Computed values

r2SCAN run on ordered MoSe₁.₆Te₀.₄, neutral vacant Se site (site 7 of 8) in a sheet, supercell size: 30 atoms, reference: pure elements finished: formation enthalpy = 2.92 eV